First-principles data

Crystal	Symmetry	Functional	Result
C<sub>8</sub>H<sub>10</sub>Br<sub>3</sub>NO<sub>8</sub>Pb	P-1	r2SCAN+rVV10 shifted to the HSE06 gap	refractive index at 589 nm (at 26° from a) 1.72; refractive index at 589 nm (at 40° from b) 1.95; refractive index at 589 nm (at 8° from c) 1.97
BaHfS3	P4/mbm	hybrid DFT (HSE06)	theoretical least direct gap 1.85 eV; theoretical band gap with spin-orbit coupling 1.55 eV; theoretical least direct gap with spin-orbit coupling 1.71 eV